## Cd₄HgSe₅ (R3m), at 8 GPa
DFT (LDA) results
volume: 25 Å³ per atom

## Ba₄Cu₃Au (P6̄m2)
DFT (PBEsol) results
volume: 35 Å³ per atom

## MgScTa (I4mm)
hybrid DFT (HSE06) results
volume: 21 Å³ per atom

## SrLiAuGeS₂Se₂ (P1)
HISS results
volume: 24 Å³ per atom

## SrOsIrSe₆ (P312)
hybrid DFT (HSE06) results
volume: 23 Å³ per atom

## TiNbMnRu (Cmm2)
PET-OMat-S (machine-learned potential) results
volume: 15 Å³ per atom

## MgSc₃C (Pm3̄m)
DFT (r2SCAN) results
volume: 20 Å³ per atom

## Cs₃RhF₆ (R3̄)
DFT (LDA) results
volume: 19 Å³ per atom